Simulation summary

Pt12CoNi2 (I4/m)
functional: LDA
net moment: 0.3 μB/atom

Cr5Fe (Cmmm)
functional: r2SCAN
remark: doubtful
mean distance to the nearest neighbour: 2.511 Å
lattice constant a: 4.123 Å
lattice constant b: 12.36 Å
lattice constant c: 2.945 Å

tetragonal Fe$_2$Pt$_5$Zn intermetallic (I4/mmm), spins alternating (100) planes
functional: PBEsol
net moment: 0.0 μB/atom

ZnPb2S2Se (C2)
functional: r2SCAN
hole mass (harmonic mean over directions): 0.335 m_e

tetragonal CaCrRh$_2$ intermetallic (P4/mmm)
functional: PET-OMat-S (machine-learned potential)
elastic constant C44: 46.67 GPa
Poisson's ratio (Hill average): 0.331
longitudinal speed of sound in a polycrystal: 4.795 km/s
transverse speed of sound in a polycrystal: 2.412 km/s
elastic Debye temperature: 316.6 K

orthorhombic IrIn$_2$ intermetallic (Fddd), -3% biaxial strain in the (001) plane
functional: PBEsol
computed band gap: 0.0 eV

MgCu2Ga (I-4m2)
functional: LDA
density of states within about 0.2 eV of the Fermi level: 0.290 states/eV per atom
mean Fermi velocity: 9.099 10⁵ m/s

tetragonal IrNi$_2$Cu$_2$Al$_5$ intermetallic (P4mm)
functional: vdW-DF-cx
density of states within about 0.2 eV of the Fermi level: 0.277 states/eV per atom